Q: What does the study of adsorption in HSE06+D4 (starting from r2SCAN's structures) give for the (0001) facet of B12Hg2Ta3Ti4 [P-3m1]?
A: The ΔE_O* (HSE06+D4) is 2.17 eV.

Q: What does r2SCAN+rVV10 give for SnTe27Zn26 [F-43m]?
A: The E_form is -0.49 eV per atom.

Task: estimate the r²SCAN result for Ba2Ge [Fm-3m].
Answer: computed band gap Eg 0.17 eV

Q: What does r²SCAN give for Mg20O40WZr9 [C2/m]?
A: The E_form is -3.14 eV per atom.

Q: What does r2SCAN, against HSE06's band edges give for Ni in an interstitial position in Ba2O6SrW [C2/m]?
A: The donor ionisation energy (EC − ED) is 1.18 eV and the distance of the deepest charge transition level from the closer band edge is 1.50 eV.

Q: What does r2SCAN+rVV10 give for η-Ni3Ti [P63/mmc]?
A: The incompressibility is 221 GPa.

Task: estimate the r2SCAN+rVV10 result for the (010) facet of Nb2Se4Sr [Cmm2].
Answer: WF 2.16 eV

Task: estimate the r2SCAN+rVV10 result for the (230) facet of InN4SbZn2 [Pmn21].
Answer: surface energy per unit area 1.46 J m⁻²

Q: What does r²SCAN give for the (111) facet of Au3InPt4 [P4/mmm]?
A: The surface energy per unit area is 1.32 J m⁻².

Task: estimate the r²SCAN result for cubic cuprous selenide [Fm-3m].
Answer: shear modulus of elasticity 9 GPa and Young modulus 27 GPa

Task: estimate the GGA-PBEsol result for the (031) facet of MgPt3Sn5 [Imm2].
Answer: surface energy per unit area 0.77 J m⁻²

Task: estimate the r²SCAN result for CdHgO6Ti2 [R3].
Answer: stabilization energy due to electron self-trapping 0.19 eV and electron polaron level depth (E_CBM − ε_pol) 1.37 eV

Q: What does r2SCAN+D4 give for LiThBiTe [P-3m1]?
A: The incompressibility is 26 GPa.

Q: What does GGA-PBEsol give for KN6PSi2Sr2 [P21/c]?
A: The density ρ is 3.85 g/cm^3 and the formation energy with respect to competing phases is 10 meV per atom.

Task: estimate the r²SCAN result for CoInY2 [P4/mmm].
Answer: shear modulus of elasticity 42 GPa and Young modulus 105 GPa

Task: estimate the GGA-PBEsol result for C7Ta6Zr3 [P-31m].
Answer: V/N 12.7 Å^3/atom

Task: estimate the r²SCAN result for Ti4Au4C3 [P4/mmm].
Answer: density ρ 11.28 g/cm^3, formation energy with respect to competing phases 135 meV per atom, cohesive energy (E_coh) 5.57 eV per atom and electronic density of states at the Fermi level N(EF) 0.35 per eV per atom

Task: estimate the r2SCAN+rVV10 result for NaIn2SbN4 [Pmn21].
Answer: shear modulus of elasticity 46 GPa and Young modulus 121 GPa

Q: What does HSE06 give for Ca2MgWO6 [P21/c]?
A: The computed band gap Eg is 4.94 eV.

Q: What does r2SCAN+rVV10 give for GaHfSb [P4/nmm]?
A: The shear modulus of elasticity is 45 GPa and the Young modulus is 118 GPa.

Q: What does r²SCAN give for the (203) facet of PdSn2 [P4/mbm]?
A: The surface energy per unit area is 0.67 J m⁻².

Task: estimate the r²SCAN result for the (0001) facet of As7Ni6 [P-6m2] (without spin polarization).
Answer: WF 5.13 eV

Task: estimate the r2SCAN+rVV10 result for AgF7Zn [Imma].
Answer: E_form -1.42 eV per atom

Task: estimate the r²SCAN result for CsO11UV3 [P-1].
Answer: E_form -2.73 eV per atom